Calculated properties

[HSE06@PBE] cubic spinel germanium nitride: theoretical band gap = 3.10 eV
[GW (G0W0 from PBE)] YAl₃N₄ [Pm-3m, no. 221], in the unit cell of ScAl₃N₄: theoretical band gap = 2.72 eV
[DFT-PBE] PbSrTiSnO₆ [P4/mmm, no. 123]: theoretical band gap = 1.54 eV
[DFT-HSE06] Ge11Si [Cm]: theoretical band gap = 0.86 eV
[vdW-DF-cx] TaMoSe4 [P2/m]: theoretical band gap = 0.00 eV
[DFT-HSE06] Na₃BiSe₃ [P2₁3, no. 198], under 2 GPa pressure: theoretical band gap = 2.41 eV
[DFT (LDA)] CdGe2I6 [P-3m1], +2.25% shear strain between [11-20] and [1-100]: theoretical band gap = 1.70 eV
[GLLB-SC] KScHf₂O₆ [Amm2, no. 38], under 5 GPa pressure: theoretical band gap = 6.39 eV